DFT results

Q: What does r2SCAN+U+rVV10 give for NiF₄ (No. 12)?
A: The calculated minimum direct energy gap is 3.82 eV.

Q: What does hybrid DFT (HSE06) give for InSe₃ (No. 1)?
A: The calculated minimum direct energy gap is 1.42 eV and the calculated band gap with SOC is 1.38 eV.

Task: estimate the r2SCAN+U+rVV10 result for Rb₂NaVI₆ (No. 12).
Answer: calculated minimum direct energy gap 1.07 eV and calculated band gap with SOC 0.79 eV

Task: estimate the r2SCAN+rVV10 result for RbHg₂PaBr₆ (No. 14).
Answer: calculated minimum direct energy gap 1.16 eV and calculated band gap with SOC 1.02 eV

Task: estimate the hybrid DFT (HSE06) result for Cr₂PaTiO₈ (No. 119).
Answer: calculated minimum direct energy gap 2.52 eV and calculated band gap with SOC 2.23 eV

Q: What does GW (G0W0 from r2SCAN) give for Zn₂WO₄ (No. 15)?
A: The calculated minimum direct energy gap is 2.31 eV, the quasi-particle pole strength at the valence band top is 0.76, the quasi-particle pole strength at the conduction band bottom is 0.75, the calculated band gap with SOC is 2.22 eV and the calculated lowest direct energy gap with spin–orbit effects is 2.26 eV.

Q: What does DFT (r2SCAN) give for Cs₂MgGeO₄ (No. 7)?
A: The calculated minimum direct energy gap is 4.50 eV.

Task: estimate the hybrid DFT (HSE06) result for SrPbTeO₆ (No. 163).
Answer: calculated minimum direct energy gap 3.39 eV, calculated band gap with SOC 3.35 eV and calculated lowest direct energy gap with spin–orbit effects 3.40 eV

Task: estimate the hybrid DFT (HSE06) result for Mn₂Te₃O₈ (No. 15).
Answer: calculated minimum direct energy gap 3.79 eV and calculated band gap with SOC 3.72 eV

Q: What does hybrid DFT (HSE06) give for RbHS2O7 (P21/c)?
A: The calculated minimum direct energy gap is 7.48 eV and the calculated band gap with SOC is 7.48 eV.

Task: estimate the hybrid DFT (HSE06) result for Cu₃Zn₃Te₂O₁₂ (No. 199).
Answer: calculated minimum direct energy gap 3.08 eV and calculated band gap with SOC 2.89 eV

Task: estimate the hybrid DFT (HSE06) result for CaGeIrO₆ (No. 163).
Answer: calculated minimum direct energy gap 1.87 eV

Task: estimate the r2SCAN+rVV10 result for RbNa₂Tl₃Cl₆ (No. 12).
Answer: calculated minimum direct energy gap 3.83 eV and calculated band gap with SOC 3.37 eV

Task: estimate the hybrid DFT (HSE06) result for LiYSiO₄ (No. 14).
Answer: calculated minimum direct energy gap 6.98 eV and calculated band gap with SOC 6.98 eV

Task: estimate the r2SCAN+U result for Ba₂MnTaO₆ (No. 15).
Answer: calculated minimum direct energy gap 1.19 eV and calculated band gap with SOC 1.18 eV

Q: What does hybrid DFT (HSE06) give for K₂InPuCl₈ (No. 10)?
A: The calculated minimum direct energy gap is 3.45 eV.

Q: What does hybrid DFT (HSE06) give for YAg₃Co₄O₁₂ (No. 204)?
A: The calculated minimum direct energy gap is 2.63 eV and the calculated band gap with SOC is 2.59 eV.

Q: What does DFT (r2SCAN) give for Na2PtF6 (P42/mnm)?
A: The calculated minimum direct energy gap is 3.22 eV and the calculated band gap with SOC is 3.03 eV.

Task: estimate the hybrid DFT (HSE06) result for Cs₂Po (No. 225).
Answer: calculated minimum direct energy gap 2.61 eV, calculated band gap with SOC 1.59 eV and calculated lowest direct energy gap with spin–orbit effects 2.05 eV

Q: What does hybrid DFT (HSE06) give for Ba₂AuP (No. 166)?
A: The calculated minimum direct energy gap is 1.16 eV, the calculated band gap with SOC is 1.06 eV and the calculated lowest direct energy gap with spin–orbit effects is 1.06 eV.

Q: What does DFT (r2SCAN) give for RbCuRuF₆ (No. 15)?
A: The calculated minimum direct energy gap is 0.41 eV.

Q: What does hybrid DFT (HSE06) give for Rb₂VSe₂S (No. 12)?
A: The calculated minimum direct energy gap is 2.16 eV and the calculated band gap with SOC is 2.00 eV.

Q: What does r2SCAN+U give for TlCaCrF₆ (No. 74)?
A: The calculated minimum direct energy gap is 3.08 eV and the calculated band gap with SOC is 2.97 eV.

Q: What does hybrid DFT (HSE06) give for BaCaCdAs₂ (No. 36)?
A: The calculated minimum direct energy gap is 1.38 eV and the calculated band gap with SOC is 1.25 eV.